crystal  symmetry  system  theory  remark  result
α-cristobalite SiO2 cut along the (101) plane and hydroxylated to 4.9 Q³ Si–OH groups per nm²  -  etch step (*O)3GeF + HF(g) → (*O)2GeF2 + *OH (HF breaking the Ge-O back bond; Ge in place of the reacting Si atom), periodic slab with a lateral area of 1.63 nm²  r²SCAN+rVV10  -  length of the newly formed Ge–F bond in the product 1.71 Å; length of the newly formed O–H bond in the product 0.97 Å
reduced-density amorphous InGaZnO4 (ρ = 4.75 g cm⁻³)  -  Zn atom (bonded to 4 O; 3.51 Å from the defect) at interstitial H (charge -1; as H on metal; nearest metals Ga at 1.6 Å, Zn at 2.4 Å, Ga at 3.3 Å, Zn at 3.4 Å and Zn at 3.5 Å)  DFT-r2SCAN  such values missed their lab check; a learned potential made the glass; usually not the lowest form at this charge  ⁶⁷Zn quadrupolar coupling constant C_Q -19.1 MHz; quadrupolar asymmetry parameter η_Q 0.51
In-doped wurtzite Al0.67Sc0.33N with In on 8.33% of cation sites  -  stress-free, single Al28Sc16In4N48 special quasirandom structure, collective polarization reversal through the hexagonal-BN-like intermediate  DFT-PBEsol  the same calculation in r2SCAN+rVV10 missed its lab check; real films switch at far lower fields  E_c,int from the path's maximum slope, forward direction 10.8 MV/cm; intrinsic switching field from the maximum slope of the energy path, backward 11.1 MV/cm
reaction Ru(EtCp)(dmpd)(g) + 4 CH3CH2OH(g) → Ru(s) + 4 CH3CHO(g) + 7 C2H4(g)  -  dmpd: 2,4-dimethylpentadienyl  ωB97M(2) with measured sublimation enthalpies  the same calculation in ωB97M-V missed its lab check  ΔH_298K for the reaction 5.97 eV
hydroxylated monoclinic HfO2(-111) surface with terminal and bridging OH densities of 2.3 and 2.3 nm⁻², respectively  -  reaction OH* + CF3COOH → O2CCF3* + H2O (surface group's replacement), 1.31 nm² slab cell  r²SCAN+rVV10  -  Hf-O bond length of the newly formed bond in the product 2.24 Å
Mo(110) (clean surface)  -  ordered monolayer of the alkyne C6H10 (R-C≡CH → RCC* + ½ H2, R = butyl), 1-molecule cell, 4.77 molecules/nm²  optB88-vdW on rev-vdW-DF2 geometries  not checked against measurements; noisy by about 0.05 eV  bare-substrate work function 4.84 eV
diamond cubic Si  Fd-3m  vanadium (V, which isn't a vacancy) on Si's site, charge 0, spin 1/2, about D2d symmetry, nucleus: Si with 3 Si at 2.35 Å and 1 V at 2.45 Å, 2.45 Å from the atom with the most spin, mean of 4 alike  PBEsol on HSE06 geometries  the ground state is unsure; not a gapped ground state in this method; sensitive to the k-mesh  integrated spin magnetization in the atom's Voronoi volume -0.016 electrons
gas-phase reaction HfCl3(OH) → HfCl2(OH) + Cl  -  -  PBE0-D3(BJ)  not checked against measurements  bond dissociation energy at 298 K (as an enthalpy) 502.5 kJ/mol; molar reaction entropy Δ_rS_m at 298 K and 1 bar 139 J/(mol K)
surface-hydroxylated m-ZrO2(-111) (4.5 OH_br/nm²)  -  surface Zr atom (bonded to 6 O, and to O of the adsorbate; 1.3 Å below the adsorbate-free surface's top heavy atom) beside reacted H2O2 (split into HO2 (on Zr) and H (on O)), coverage = 0.75/nm2  r²SCAN on r²SCAN+rVV10 geometries  other products may be lower  initial-state Bader charge of Zr (no core hole) 2.67 e; Bader charge of Zr with the core hole (hole charge included) 2.70 e
GaYI  P-3m1, no. 164  geometry optimized at the r²SCAN level  LAK  without dispersion, so weakly bound layers or chains may lie too far apart  specific Sharvin conductance, (0001) plane 0.0311 ×10¹⁵ S/m²; specific Sharvin conductance, (10-10) plane 0.0813 ×10¹⁵ S/m²; specific Sharvin conductance, (11-20) plane 0.0813 ×10¹⁵ S/m²; specific Sharvin conductance, (10-11) plane 0.0796 ×10¹⁵ S/m²
*CH2CO → *CH2C + *O over Ir(211)  -  -  harmonic transition-state theory on rev-vdW-DF2  this method missed its lab check on barriers  decadic logarithm of the forward rate coefficient in s⁻¹ at 200 °C 5.8; decadic logarithm of the forward rate coefficient in s⁻¹ at 300 °C 6.8; decadic logarithm of the forward rate coefficient in s⁻¹ at 400 °C 7.5; log10 of the reverse rate coefficient in s⁻¹ per surface site at 300 °C, for unit coverages of the reacting species 3.4; log10 of the reaction probability per incident gas molecule at 300 °C 0.0
VSi2  P6222  free-standing 0.48 nm diameter [0001] nanowire, 9 atoms per repeat, as V3Si6  DFT-r2SCAN  partly reconstructed from the ideal cut; magnetic here, unlike the bulk, perhaps spuriously; functionals differ widely on its moments; a lower magnetic state may have been missed  highest atom-resolved magnetic moment 1.91 μ_B; algebraically smallest magnetic moment on any atom (largest moment defined as positive) -0.93 μ_B; signed sum of atomic magnetic moments in the 9-atom cell 0.16 μ_B